Calculated properties

diamond-cubic germanium in #227, Y_Ge, at the measured lattice, charge +1, atom: Ge with 4 Ge at 2.44 to 2.63 Å and 1 Y at 2.89 Å, 2.9 Å from the defect
functional: r2SCAN meta-GGA
net Bader charge on Ge in the ground state: -0.19 e
defect-induced change in the Bader charge on germanium: -0.19 e